Calculations on trigermanium tetranitride in I4̄3d (+1.5% biaxial strain in the (111) plane, other dimensions held) with PET-OMAD-S (machine-learned potential) yield a ΔE vs. the undeformed cell of 7.240 meV per atom and a mean in-plane normal stress in the tension-positive convention of 6.649 GPa.
Calculations on ZrSi₇C₈ in P3m1 with PBEsol yield a mean atomic volume of 11.0 Å^3/atom.
Calculations on Co₃Pd₅Ni₂ in P3m1 (+3% uniaxial strain along [11-20], other dimensions held) with EAM (force field) yield a ΔE vs. the undeformed cell of 8.703 meV per atom and a stress along the uniaxial loading direction (positive for tension) of 6.746 GPa.
Calculations on CoNiF4 in P21/c with PBEsol yield a mean atomic volume of 11.1 Å^3/atom.
Calculations on NbPbSi2Ge4 in Pm with r2SCAN yield an electronic DOS in a window of about ±0.4 eV centered on the Fermi energy of 0.364 states/eV per atom.
With PBE, we obtain for rhombohedral diindium trioxide an effective mass of electrons of 0.14 m_0. Experimentally, In2O3 (Ia-3) has an electron mass of 0.3 m_e (density-of-states).
With MACE-MPA-0+D3(BJ) (machine-learned potential), we obtain for Cs₂RbI₃ in I4/mmm (-1.5% uniaxial strain along [001]) a lowest zone-center optical phonon frequency (negative if imaginary) of 11.36 cm⁻¹.
Calculations on Ru₂Co₂Cu₃Al₇ in P4mm (at 6 GPa) with PBE yield a relative change in volume ΔV/V0 of -3.602 %.
With PBE, we obtain for FeCoB in Amm2 (+3% uniaxial strain along [100]) a distance from iron to the furthest atom in its first coordination sphere of 2.741 Å and a mean lateral strain ε_lat of -0.916 %.
Calculations on Sn4Ge4Te9S3 in P1 with LAK (remark: doubtful: it includes the strain energy of another functional's geometry) yield a heat of formation of -0.15 eV atom⁻¹.
Calculations on MgZnF₄ in Cmmm (+1.6% uniaxial strain along [010], other dimensions held) with PBE yield a ΔE vs. the undeformed cell of 1.511 meV per atom and a stress along the uniaxial loading direction (positive for tension) of 2.689 GPa.
With r2SCAN+D3(BJ), we obtain for B₂NP in P3m1 a mean atomic volume of 10.0 Å^3/atom.
Calculations on disilver selenide in I4/mmm with SevenNet-0 (machine-learned potential) (remark: doubtful) yield a Voigt–Reuss–Hill shear modulus of 3.42 GPa, a Hill Young's modulus EH of 10.06 GPa, an energy difference ΔE with respect to the Cmcm phase of 21.50 meV per atom, a VRH Poisson's ratio of 0.469, a polycrystalline longitudinal sound velocity of 2.828 km/s and an isotropic aggregate VS of 0.687 km/s.
Calculations on In₂AlAs₃ in Cc (+2% biaxial strain in the (010) plane) with PET-OMAD-S (machine-learned potential) yield a ΔE vs. the undeformed cell of 7.146 meV per atom and a mean in-plane normal stress in the tension-positive convention of 2.138 GPa.
With SCAN, we obtain for MgAl₂ZrO₆ in P4/mmm an effective mass of electrons of 0.71 m_0.
Calculations on Sc₄C₂TeSe in R3m with PET-OMAD-S (machine-learned potential) yield a mean atomic volume of 21.6 Å^3/atom.
Calculations on Zn₂HfGeO₆ in R3 with PBE yield a harmonic average of the effective mass of holes over crystal directions of 3.500 m_0.
Calculations on MnPtPdNi in Pmmm with PBEsol yield a heat of formation of -0.20 eV atom⁻¹.
With rSCAN, we obtain for CoCu3 in Cmmm (+3% uniaxial strain along [100]) a net spin moment of 0.46 μB per atom.
Calculations on Na3Ag2F5 in Immm (-1% uniaxial strain along [001]) with PBE yield a mean atomic volume of 14.3 Å^3/atom.
With HSE06, we obtain for HfSnSe₄ in P3̄m1 a theoretical band gap Eg of 0.94 eV.
With PET-OMat-S (machine-learned potential), we obtain for Hf2VN3 in I4/mmm a C44 of 85.81 GPa, a VRH Poisson's ratio of 0.276, a polycrystalline longitudinal sound velocity of 6.079 km/s, an isotropic aggregate VS of 3.382 km/s and a Debye temperature ΘD from the average sound velocity of 504.7 K.
With LDA, we obtain for HfZrNbS6 in P3m1 an electronic DOS in a window of about ±0.2 eV centered on the Fermi energy of 0.299 states/eV per atom.
Calculations on SnZr₃Ge₄ in P3m1 with PET-MAD-S 1.6 (machine-learned potential) yield a heat of formation of 0.00 eV atom⁻¹.